Simulation summary

Task: estimate the r²SCAN result for the (11-20) surface of MnFe2Ni (P-6m2) (7.3 Å film).
Answer: mean density of states in a window of roughly ±0.2 eV centred on E$_{F}$ 0.787 states/eV per atom, near-E$_{F}$ spin polarization -51.11 % and maximum local spin moment 4.221 μ_B

Task: estimate the HSE result for a neutral $\mathrm{V_{I}}$ center (2-fold site) in RbYIn$_{2}$I$_{6}$ (R3, no. 146) (cell size N$_{atoms}$ = 30).
Answer: computed largest spacing between adjacent energy levels near the Fermi level 1.836 eV, computed occupied-unoccupied gap 0.928 eV, total spin moment per cell 1 μ_B and maximum local spin moment 0.130 μ_B

Q: What does GGA-PBEsol give for Li2ZnCdAs2 (P-4m2)?
A: The cell parameter a is 4.285 Å, the lattice constant c is 6.067 Å, the mass density is 5.090 g cm⁻³, the average distance from each atom to its closest neighbor is 2.606 Å and the mean interatomic distance between zinc and its 4 nearest neighbouring atoms is 2.565 Å.

Task: estimate the sX-LDA result for a neutral $\mathrm{S_{i}}$ center in Rb$_{2}$As$_{2}$SSe$_{3}$ (P1, no. 1) (cell size N$_{atoms}$ = 32).
Answer: computed largest spacing between adjacent energy levels near the Fermi level 1.904 eV and computed occupied-unoccupied gap 1.904 eV

Q: What does LDA give for a $\mathrm{Sn_{Ca}}$ center in titanite-type CaGe$_{2}$O$_{5}$ (C2/c, no. 15) (1-in-4 replacement) (remark: doubtful: it includes the strain energy of another functional's geometry)?
A: The ΔE$_{sub}$ is 5.4 eV.

Task: estimate the HSE result for the NiAs-type ScTe(11$\bar{2}$0) surface (film thickness 6.1 Å).
Answer: computed VBM–CBM gap 0.0 eV

Task: estimate the GGA-PBEsol result for the InBP$_{2}$(11$\bar{2}$0) surface (P3m1, no. 156) (film thickness 9.0 Å).
Answer: electron affinity χ 4.3 eV

Task: estimate the N12 result for Rb$_{2}$KTaNb$_{2}$O$_{9}$ (P3m1, no. 156).
Answer: bulk modulus K 109 GPa

Task: estimate the MACE-MPA-0 (machine-learned potential) result for a $\mathrm{Cu_{Fe}}$ center in CaRuFeSi$_{2}$ (I$\bar{4}$m2, no. 119) (1-in-5 replacement).
Answer: ΔE$_{sub}$ 0.2 eV

Task: estimate the HSE12s result for In substituting for Sn in CaCuSn (Pnma) (1 in 8).
Answer: mean density of states in a window of roughly ±0.4 eV centred on E$_{F}$ 0.358 states/eV per atom

Task: estimate the GGA-PBEsol result for CuNb$_{2}$O$_{6}$ (P$\bar{1}$, no. 2) (remark: not the ground state).
Answer: magnetization M 0.1 Bohr magnetons per atom

Q: What does GGA-PBEsol give for a $\mathrm{Cu_{In}}$ center (6-fold site) in Pt$_{2}$In$_{3}$ (P$\bar{3}$m1, no. 164) (1-in-18 replacement)?
A: The mean density of states in a window of roughly ±0.4 eV centred on E$_{F}$ is 0.255 states/eV per atom.

Q: What does r²SCAN give for a neutral $\mathrm{V_{Br}}$ center in EuBrI (Pnma, no. 62) (relative to the pure elements, supercell of 24 atoms) (remark: doubtful: it includes the strain energy of another functional's geometry)?
A: The formation energy is 3.8 eV.

Task: estimate the r²SCAN+D3(BJ)-ATM result for a $\mathrm{B_{Be}}$ center in BeCdSe$_{2}$ (Pmn2$_{1}$, no. 31) (1-in-8 replacement).
Answer: ΔE$_{sub}$ 4.0 eV

Task: estimate the AM05 result for Zr2VCu3 (R-3m).
Answer: heat of formation 0.0 eV/atom

Task: estimate the r²SCAN+SOC result for the SrAc$_{2}$S$_{2}$H$_{4}$(100) surface (I4/mmm, no. 139) (film thickness 6.2 Å).
Answer: surface energy 1.0 J/m^2